Compound	Symmetry	Functional	Mismatch between 17 × 10⁻⁶/K and the mean linear thermal expansion at 300 K by HSE06 [10⁻⁶/K]
AgAlTe2	I-42d	derived from first-order quasi-harmonic phonons in HSE06 (with r²SCAN's k-mesh correction)	8.32
trigonal AlGaN2	P3m1	derived from first-order quasi-harmonic phonons in HSE06 (with r²SCAN's k-mesh correction)	13.75